r²SCAN run on orthorhombic Mg₁₁Ni₄Cd₉ intermetallic in Cmmm finished: ΔH_f = -0.10 eV atom⁻¹
r²SCAN run on α-Zn₂SiO₄, nonmagnetic calculation finished: ΔH_f = -2.26 eV atom⁻¹ [lab value: Zn2SiO4 (willemite, R-3): formation enthalpy -1636.5 kJ/mol, or -2.4231 eV/atom (298 K)]
r²SCAN run on Ruddlesden-Popper Co₂K₃F₇ finished: ΔH_f = -2.67 eV atom⁻¹
HSE06 run on CsCd4As3 in P4/mmm finished: ΔH_f = -0.32 eV atom⁻¹
HSE06 run on orthorhombic magnesium cadmium telluride MgCd₃Te₄ in Amm2 finished: ΔH_f = -0.70 eV atom⁻¹
r2SCAN+rVV10 run on trigonal Ge₃TeSe₂ in P3̄m1 finished: ΔH_f = -0.16 eV atom⁻¹
r2SCAN+rVV10 run on monoclinic Ga₂Ag₂Te₃Se in C2 finished: ΔH_f = -0.35 eV atom⁻¹
r²SCAN run on Li2RuO3 in P21/m finished: ΔH_f = -1.72 eV atom⁻¹